Calculated properties

According to rev-vdW-DF2, Hf2SrBaO6 (space group P4/mmm) (applied [110]–[001] shear of +3.6%) has an electron effective mass of 0.45 electron masses.
According to WC, Na2S (space group P63/mmc) has a hole mass (harmonic mean over directions) of 0.548 m_e.
According to WC, tetragonal AgLi<sub>3</sub>H<sub>8</sub>N<sub>4</sub> (space group No. 82) (remark: doubtful: it includes the strain energy of another functional's geometry) has a formation energy of -0.4 eV per atom.
According to DFT-PBE, tetragonal NaBiS<sub>2</sub> (sodium bismuth sulfide) (space group No. 141) has a volume of 24 Å³ per atom.
According to PW91, trigonal BaSb<sub>2</sub>O<sub>6</sub> (barium antimonate) (space group No. 162) ((0001)-plane biaxial strain: +1.2%) (remark: without LO-TO splitting) has a highest zone-center phonon of 604 cm⁻¹.
At the PW91 level, a two-dimensional crystal of CdI<sub>2</sub> (cadmium iodide) shows an electron effective mass of 0.50 electron masses.
At the mBJ level, trigonal MgCdZn<sub>4</sub>O<sub>6</sub> (space group No. 156) (+1.5% [1-100] uniaxial strain) shows a computed smallest direct gap of 1.625 eV.
At the DFT-PBE level, orthorhombic Ag<sub>5</sub>CuSb<sub>2</sub> (space group No. 25) shows a formation energy of 0.1 eV per atom.
According to PBE+D3, cubic Si<sub>3</sub>C<sub>5</sub> (space group No. 215) (ε<sub>biax</sub> = -2.25% in the (001) plane, all other strains zero) has an energy relative to the unstrained cell of 18.12 meV/atom and a mean in-plane stress, positive in tension of -14.73 GPa.
At the vdW-DF-C09 level, rhombohedral LaScB<sub>2</sub>O<sub>6</sub> (space group No. 148) (uniaxial strain ∥ [11-20]: +1.5%, transverse dimensions constant) shows an energy relative to the unstrained cell of 2.268 meV/atom and a uniaxial stress, positive in tension of 4.088 GPa.
At the PET-OMat-S (machine-learned potential) level, rock-salt HfN (space group Fm-3m) (-1.2% biaxial strain in the (001) plane) (remark: without LO-TO splitting) shows a highest zone-center phonon of 506 cm⁻¹.
At the DFT-PBEsol level, monoclinic AuZnP<sub>3</sub> (space group No. 12) (+1.5% [100] uniaxial strain) shows a density of states within about 0.2 eV of the Fermi level of 0.237 states/eV per atom, an energy relative to the unstrained cell of 0.935 meV/atom and a uniaxial stress, positive in tension of 1.282 GPa.